| Crystal | Symmetry | Case | Method | Remark | Result |
|---|---|---|---|---|---|
| Pb2ZnO2Br2 | C2/m | - | r²SCAN+rVV10 | - | V/N 21 Å³/atom |
| In2TeSe | Cm | +3% uniaxial strain along [010] | r²SCAN+D3(BJ) | - | computed band gap Eg 0.6 eV |
| WAs2 | P63/mmc | - | DFT-PBEsol | - | single-crystal elastic constant C44 57.85 GPa; Poisson's ratio (Voigt–Reuss–Hill average) 0.309; longitudinal acoustic velocity (polycrystalline average) 4.370 km/s; vt (polycrystal) 2.298 km/s; Debye temperature ΘD from the average sound velocity 287.5 K |
| TiTa3 | C2/m | - | BEEF-vdW | - | density of states within about 0.4 eV of the Fermi energy 1.584 states/eV per atom |
| Al4As3Sb | Pmm2 | - | MS1 | doubtful | hole conductivity effective mass (directional harmonic mean) 0.382 m_0 |
| SrHfPt2 | P4/mmm | - | DFT-HSE06 | - | incompressibility 96 GPa |
| NaLiCuPS4 | I-4 | - | DFT-PBEsol | - | incompressibility 42 GPa |
| CaCuTeF | P4/nmm | +1.5% biaxial strain in the (001) plane, other dimensions held | GW (G0W0 from HSE06) | - | computed band gap Eg 2.7 eV |
| Ta2WMoP4 | Pmm2 | - | WC | - | density of states within about 0.2 eV of the Fermi energy 0.389 states/eV per atom |
| Lu3InO4F4 | P1 | - | DFT-PBEsol | - | εs 11 |
| MnReGa2Si2 | Imma | - | DFT-r2SCAN | doubtful | hole conductivity effective mass (directional harmonic mean) 0.564 m_0 |
| AuAgCl6 | R-3 | under biaxial strain of -1.5% in the (0001) plane | N12 | - | computed direct gap Eg,dir 0.533 eV |